Q: What does r²SCAN on r²SCAN+rVV10 geometries give for a proton bound to O at the 180° domain wall on (100) in polar orthorhombic (Pca21) ZrO2 (with the tetragonal pattern reversed and the polar layers in register, charge +1, defect at (0.25, 0.75, 0.25) of the non-polar parent's cell, 3-fold O site, one defect per 51 Å² of wall, wall moving with oxygen crossing the cation plane) (remark: not checked against measurements)?
A: The domain-wall motion barrier without the defect, for the same wall area is 0.071 eV.

Task: estimate the ωB97M-V//ωB97X-D3(BJ) result for the gas-phase dissociation AlH2(tBu) → AlH(tBu) + H (remark: not checked against measurements).
Answer: bond strength (BDE, 0 K) 3.62 eV

Task: estimate the PBEsol result for wurtzite GaN with In on 33.3% of the cation sites ((0001) film at 0% biaxial strain, one quasi-random Ga32In16N48 cell) (remark: not checked against measurements).
Answer: a-axis lattice constant 3.299 Å and c lattice parameter 5.359 Å

Task: estimate the r2SCAN result for hexagonal WRh3 (#194) (remark: not checked against measurements).
Answer: electron-phonon mass enhancement parameter λ 0.414, transport electron-phonon coupling constant λ_tr along a 0.399, c-axis transport electron–phonon coupling constant 0.416 and ω_log 20.7 meV

Task: estimate the ωB97M-V//PBE0-D3(BJ) result for the gas-phase reaction GaI3 → GaI2 + I (remark: not checked against measurements).
Answer: bond dissociation enthalpy at 298 K 253.1 kJ mol⁻¹, ΔG (298 K, 1 bar) 210 kJ mol⁻¹, ΔG (500 K, 1 bar) 180 kJ mol⁻¹ and ΔG (700 K, 1 bar) 149 kJ mol⁻¹

Task: estimate the r²SCAN+rVV10 result for an inhibitor layer of butanal (bound by butanal → C4H7O* + ½ H2) on bare Mo(110) surface (1.54 nm² slab cell, inhibitor loading 0.7 molecules/nm²).
Answer: ⟨d(C–Mo)⟩ for bonds to the surface 2.44 Å, ⟨d(O–Mo)⟩ for bonds to the surface 2.16 Å, mean Bader charge of the largest adsorbed fragment of a molecule -1.06 e and inhibitor-induced change in the dipole moment of the cell, relative to the uninhibited surface, positive if its positive end points away from the surface 0.37 e Å

Q: What does transition-state theory on ωB97M-V//r²SCAN+rVV10 give for (cyclopentadienyl)tris(dimethylamido)hafnium adsorbed on a full inhibitor layer of ethanol (bound by EtOH + OH* → C2H5O* + H2O; 5.9 per nm²), less one molecule per cell, on a-HfO2 with an OH site density of 6.7 sites/nm² (1.19 nm² surface unit cell, gas-phase pressure of 10 Pa) (remark: not checked against measurements; one patch of a glass that a learned potential made; with estimated vibrations)?
A: The log10(equilibrium coverage) of the molecularly adsorbed species at 250 °C, as a fraction of sites and with reactions neglected is -5.8.

Task: estimate the optB88-vdW//rev-vdW-DF2 result for the reaction RuO(OH)* → RuO2* + H* on Ru(10-15) (remark: the same calculation in rev-vdW-DF2 missed its lab check).
Answer: transition-state energy relative to the adsorbed reactant 0.83 eV

Q: What does ωB97X-D3(BJ) give for gaseous Ni(CO)2(PMe3)⁻ (doublet, anion of: dicarbonyl(trimethylphosphine)nickel)?
A: The Ni Hirshfeld charge is -0.28 e, the q_Hirshfeld per CO ligand is -0.33 e, the Hirshfeld charge on the trimethylphosphine ligand is -0.05 e, the Ni Hirshfeld spin population is 0.14, the Hirshfeld spin population per carbonyl ligand is 0.34 and the sum of Hirshfeld atomic spin populations over the PMe3 ligand is 0.18.

Task: estimate the LAK on r²SCAN geometries result for an O atom (bonded to 2 In and 1 Ga; 2.60 Å from the defect) at an O vacancy (charge +2; the missing O was bonded to 1 In and 2 Ga; nearest metals Ga at 2.2 Å, In at 2.5 Å, Ga at 2.7 Å, Ga at 3.2 Å and In at 3.7 Å) in a-InGaZnO4 obtained at a quenching rate of 3 K ps⁻¹ (remark: such values missed their lab check; a learned potential made the glass; includes a lasting rearrangement of the glass).
Answer: ¹⁷O quadrupole coupling constant (C_Q) 4.12 MHz

Task: estimate the r²SCAN + harmonic transition-state theory result for Cl interstitial migration in cubic ruthenium aluminide (#221) (in 1 bar HCl + 1 bar H2, dilute limit assumed, compound phases excluded) (remark: not checked against measurements; the small cell strains the saddle, raising its energy).
Answer: log₁₀ of the permeability Φ (atoms m⁻¹ s⁻¹) at 100 °C -77.9, log₁₀ of the permeability Φ (atoms m⁻¹ s⁻¹) at 400 °C -35.5 and log₁₀ of the permeability Φ (atoms m⁻¹ s⁻¹) at 800 °C -15.7

Q: What does r²SCAN+rVV10 give for EtCpH adsorbed on bare Cu(111) (coverage 1.14 per nm², intact)?
A: The shortest bond length between an C atom of the adsorbate and an Cu atom of the surface is 2.21 Å and the largest change in C–C bond distance upon adsorption is 0.045 Å.